* α-cristobalite SiO2 (101) with silanol number α_OH = 4.9 nm⁻² (single silanols), surface O atom (bonded to 2 Si, and to La of the adsorbate; 1.7 Å below the adsorbate-free surface's top heavy atom) beside the adsorbed product of the step O-La(C5H5)2* + O3 → O-La(C5H5)(C5H5O3)* (earlier: LaCp3 binds at O-H and loses Cp as CpH), at a coverage of 0.61/nm²: r2SCAN on r2SCAN+rVV10 geometries (remark: the product may have lower forms) ground-state QTAIM charge of O -1.63 e, final-state partial charge on O from Bader analysis, including the charge of the core hole -0.92 e